Simulation summary

When a (010) slab of CsCuAs (space group C2/m) (6.2-Å-thick slab) is calculated with PBEsol, the valence band maximum below the vacuum level is 3.16 eV.

We ran PBEsol on SrMgAu5 (space group I-4m2) and found that its minimum optical phonon frequency ω<sub>min</sub> at the Γ point (imaginary modes negative) is 51.43 cm⁻¹.